## tetragonal ordered In0.2Ga0.4Al0.4As (I-4m2, tetragonal)
revPBE results
calculated smallest direct gap: 0.349 eV

## trigonal Cd3SeTe2 (P3m1, trigonal), -3.6% uniaxial strain along [0001]
GLLB-SC results
calculated smallest direct gap: 1.153 eV

## γ-GaSe (R3m), +1% biaxial strain in the (0001) plane
DFT (r2SCAN) results
mean electron effective mass: 0.14 electron masses
experimental value: unstrained GaSe (phase not stated): electron mass = 0.3 m_e (along c, direct-gap conduction band minimum)

## tetragonal bismuth oxytelluride (I4/mmm, tetragonal)
DFT (r2SCAN) results
volume: 20 Å³ per atom

## hexagonal Laves phase Be2Fe
DFT (PBEsol) results
formation energy: -0.3 eV per atom

## rhombohedral MnFePt4Al2 (R-3m, rhombohedral)
PET-OMat-S (machine-learned potential) results
remark: without LO-TO splitting
highest zone-center phonon frequency: 265 cm⁻¹

## TiSnS2Se2, sheet
DFT (LDA) results
work function: 6.1 eV

## tetragonal ordered Sn0.2Si0.3Ge0.5 (I-4m2, tetragonal), +2.4% biaxial strain in the (001) plane, other dimensions held
rSCAN results
calculated band gap: 0.2 eV

## Nb2CO2, nanosheet
DFT (PBEsol) results
work function: 5.7 eV

## monoclinic Ga2TiO5 (C2/c, monoclinic)
PET-MAD-S 1.6 (machine-learned potential) results
volume: 10 Å³ per atom

## Co3Pd5Ni2 (P3m1)
DFT (PBE) results
volume: 13 Å³ per atom

## Ta2Mo (Fmmm)
PET-OMAD-S (machine-learned potential) results
volume: 17 Å³ per atom

## monoclinic PtPdSi (Pm, monoclinic), +2.25% biaxial strain in the (001) plane
DFT (PBEsol) results
longest distance from Pt to its first shell of neighbours: 2.926 Å
strain normal to the (001) plane: -3.069 %

## Cs2Mn3N2Se (P6/mmm)
MACE-MPA-0 (machine-learned potential) results
remark: not the ground state
formation energy: 0.1 eV per atom

## NaLaZr2O6 (Pmm2)
SevenNet-0 (machine-learned potential) results
shear modulus (Hill average): 49.21 GPa
Young's modulus (Hill average): 130.5 GPa

## orthorhombic KNaGeAs2 (Ima2, orthorhombic), -1.5% biaxial strain in the (001) plane, other dimensions held
DFT (PBE) results
mean distance to the nearest neighbour: 2.771 Å
shortest distance from As to its first shell of neighbours: 2.475 Å
longest distance from As to its first shell of neighbours: 2.480 Å